DFT results

Compound & System & Theory & Remark & Result \\
\hline
reaction Ru(acac)2(CO)* → Ru(acac)2* + CO* on Ru(0001) & acac: acetylacetonate & r2SCAN+rVV10//rev-vdW-DF2 & this method puts whole depositions too far uphill & reaction energy (each species adsorbed separately) -0.13 eV \\
clean Mo(110) & reaction [C6H6N]* + Mo(NtBu)2(NMe2)2 → NMe2* + [C6H6N]Mo(NtBu)2(NMe2)* (Mo(NtBu)2(NMe2)2 = bis(tert-butylimido)bis(dimethylamido)molybdenum) at a full inhibitor layer of aniline (bound by aniline → C6H6N* + ½ H2; 2.6 per nm²), less one molecule per cell,, 1.54 nm² cell & optB88-vdW//r2SCAN+rVV10 & not checked against measurements & reaction energy (from the separated reactants to the adsorbed products) -1.88 eV \\